Within r2SCAN on r2SCAN+rVV10 geometries, free-standing wz-AlN(10-10) (bulk space group P6_3mc, thickness of 6 cation layers) (3×2 cell, bare, doped with 1 Ga for Al per 92 Å² cell, dopants in the outermost cation layer) (remark: not checked against measurements) is found to have a solution energy (taking up wurtzite GaN and giving off wurtzite AlN) of -0.316 eV per Ga and a change in vacuum-level offset upon doping (face nearer the dopants minus far face) of 0.04 eV.